Calculated properties

r2SCAN meta-GGA gives Mg$_2$CdF$_6$ (space group P4$_2$/mnm) a theoretical band gap of 5.6 eV. HSE06 hybrid DFT gives Mg2P3Br (space group C2/c) a theoretical band gap of 2.5 eV. HSE06 hybrid DFT predicts that TaSbO$_4$ (space group Cc) has a theoretical band gap of 3.8 eV. In experiments on TaSbO4 (phase not stated), the band gap is 3.7 eV (powder). r²SCANh predicts that MgAl2Se4 (space group R-3m) has a theoretical band gap of 2.3 eV. HSE06 hybrid DFT predicts that Li2NdAgOTeS (space group Pmmn) (remark: 4f levels left out) has a theoretical band gap of 2.6 eV. HSE06+D3 gives ordered In$_{0.75}$Ga$_{0.25}$N (space group P6$_3$mc) a theoretical band gap of 1.2 eV. HSE06 hybrid DFT predicts that Ba$_2$VS$_4$ (space group Pnma) has a theoretical band gap of 1.3 eV. r²SCAN+D4 predicts that FrLiAl$_4$Sb$_2$Te$_4$ (space group P1) has a theoretical band gap of 1.5 eV.